Calculated properties

DFT (r2SCAN) run on Ni5GaSi [P4/mmm] finished: reflectance at a wavelength of 450 nm = 53 %, reflectance at a wavelength of 550 nm = 62 %, reflectance at a wavelength of 633 nm = 68 %, reflectance at a wavelength of 650 nm = 69 %
DFT (r2SCAN) run on Ac1 B12 Sr1 [Fm-3m] finished: average Bader charge of Sr = 1.50 e, average Bader charge of Ac = 1.95 e, average Bader charge of B = -0.29 e